(001)-oriented SrRuO3/P4mm-PbTiO3/SrRuO3 heterostructure with SrO-terminated electrodes under short-circuit boundary conditions, 13 cation planes thick, ending in TiO2, cubic perovskite SrRuO3 strained to fit the film, abrupt single-domain model, polarity named as it started, planes counted from the interface that the polarization points away from; r²SCAN+rVV10 (remark: not checked against measurements; the film lost most of its polarization as it relaxed); out-of-plane polar cation-anion offset in cation plane 13: 0.04 Å
wurtzite gallium nitride, As-vacancy pair (AsN–VN), charge 0, spin 1/2, about Cs symmetry, nucleus: Ga with 4 N at 1.94 to 1.96 Å, 5.56 Å from the atom with the most spin, mean of 2 alike; HSE06; quadrupole coupling eQVzz/h of ⁶⁹Ga: 6.30 MHz; field-gradient asymmetry η: 0.31; net spin on the atom (in its Voronoi cell): 0.005 electrons; net s spin on the atom (in its PAW sphere): 0.002 electrons; net p spin on the atom (in its PAW sphere): 0.002 electrons; net d spin on the atom (in its PAW sphere): 0.001 electrons
aminated monoclinic HfO2(001) slab (bridging NH2: 3.8 nm⁻², bridging OH: 3.8 nm⁻²) with 5.7 HCl nm⁻² adsorbed, removal of one surface atom as H2O(g), 1.05 nm² cell; rev-vdW-DF2//r²SCAN+rVV10 (remark: not checked against measurements; a rebuilt layer, which a real surface needn't reach; an upper bound; the starting surface has a lower form); removal energy (at the easiest site found, with any ligands taken from the surface): 1.53 eV
isolated neutral Zn–I atom pair, lowest electronic state found; scalar-relativistic r²SCAN; highest occupied orbital energy (0.3 Å apart): -2.69 eV; highest occupied orbital energy (0.35 Å apart): -2.77 eV; highest occupied orbital energy (0.4 Å apart): -1.16 eV; highest occupied orbital energy (0.45 Å apart): -2.14 eV; highest occupied orbital energy (0.5 Å apart): -3.24 eV; highest occupied orbital energy (0.6 Å apart): -2.70 eV
Sn(NMe2)4 adsorbed on Si0.5Ge0.5(100), with OH on each dimer's Si and H on its Ge, on alternate sides of the row, coverage 0.82 per nm², reacted: SnC8H26N4 (with H2 from the surface, on Ge); r²SCAN+rVV10 (remark: not checked against measurements; one random arrangement of the alloy; other products may be lower); reactive adsorption energy from the gas (negative if exothermic): -2.27 eV
antiferrodistortive strontium titanate, vacancy-H pair (Vac_Sr–H_i), charge 0, spin 1/2, about C1 symmetry, nucleus: O with 2 Ti at 1.90 to 2.06 Å and 2 Sr at 2.56 to 2.72 Å, 2.66 Å from the atom with the most spin; HSE06 (remark: this charge is never the stable one; some of the distortion may be the host's own); net p spin on the atom (in its PAW sphere): 0.061 electrons
diamond-cubic germanium, Al at a substitutional site (AlGe), charge -1, no free-carrier scattering, 1e20 defects/cm³, 300 K, relaxation-time approximation; PBEsol (partly with r²SCAN force constants) + T-matrix and Boltzmann transport (remark: the same calculation in r2SCAN missed its lab check on dopants that give free carriers; the host's gap nearly or wholly closes in this functional); phonon frequency (below which 50% of the heat is carried): 1.2 THz; phonon mean free path (below which 50% of the heat is carried): 560 nm
clean Y2O3(111) surface of the bixbyite phase, ligand transfer O* + SF4 → O-SF3* + F*, which hands F to a top Y atom (originally bonded to 5 O), 1.94 nm² cell; ωB97M-V//r²SCAN+rVV10 (remark: not checked against measurements; the ligand ends on another atom); reaction energy (from the separated reactants to the product, at the best site found): -4.06 eV
Al3Sc (scandium trialuminide) (space group Pm-3m), O interstitial defect (O_i), under 1 bar each of H2O and H2, if no compound forms; PBEsol on rescaled r²SCAN geometries (remark: not checked against measurements; beyond the dilute limit, so only a formal value); log10 of the solubility in O atoms per host atom (100 °C): 4.0; log10 of the solubility in O atoms per host atom (400 °C): 1.4; log10 of the solubility in O atoms per host atom (800 °C): 0.3
amorphous oxide of In and Ga in the atomic ratio 1:2, Ga atom (neighbours O at 1.84, 1.87, 1.88 and 1.89 Å; nearest metal In at 2.95 Å; 4.27 Å from the defect) at an O vacancy (charge +1; the missing O was bonded to 1 In and 2 Ga; nearest metals Ga at 1.5 Å, Ga at 1.9 Å, In at 2.4 Å, Ga at 3.5 Å and Ga at 3.5 Å); r²SCAN (remark: a learned potential made the glass; this form is never the stable one in HSE06); net s spin on the atom (in its PAW sphere): 0.007 electrons; net p spin on the atom (in its PAW sphere): 0.007 electrons; net d spin on the atom (in its PAW sphere): 0.001 electrons
Sn on Ti's site in amorphous Ti42Si8N50, mean over sites; r²SCAN (remark: a learned potential made the glass); Bader charge of Sn: 1.29 e; Bader volume of Sn: 16.2 Å³; magnetic moment of Sn: 0.0 μB; distance from Sn to its nearest atom: 2.09 Å
Ru(CH2CHCHCH2)(PhEt) adsorbed on Ru(10-11), PhEt: ethylbenzene; RPBE//rev-vdW-DF2 (remark: the same calculation in rev-vdW-DF2 missed its lab check on binding energies); harmonic free energy of adsorption at 10 Pa (200 °C): -0.66 eV; harmonic free energy of adsorption at 10 Pa (300 °C): -0.36 eV; harmonic free energy of adsorption at 10 Pa (400 °C): -0.07 eV